Calculated properties

compound; symmetry; case; functional; remark; calculated band gap E_g [eV]; experimental value
triclinic BiSbCl4; No. 1; -; r2SCAN+rVV10; -; 1.55; -
PbZrS3; Pnma; -; HSE06; -; 1.89; -
rhombohedral PbCdF4; No. 166; -; HSE06; -; 4.76; -
rhombohedral Ba2PbB6O12; No. 167; -; r²SCAN; -; 4.60; -
orthorhombic SrPt; No. 63; -; r2SCAN+rVV10; -; 0.00; -
LaBiO2Br2; P21/m; -; HSE06; -; 4.58; -
alpha-lithium gallate; -; -; HSE06; -; 6.00; LiGaO2 (orthorhombic, Pna21): band gap = 5.6 eV
orthorhombic IrPS; No. 31; -; HSE06; -; 2.10; -
monoclinic AlSbI5; No. 5; -; r2SCAN+D4; -; 1.98; -
rhombohedral ScRhO3; No. 161; start: r²SCAN; GW (G0W0 from r2SCAN); -; 2.44; -
monoclinic Be2Ga2O5; No. 4; -; r²SCAN; -; 4.26; -
Nd2TiO2Se3; C2/m; -; HSE06; 4f levels left out; 0.68; -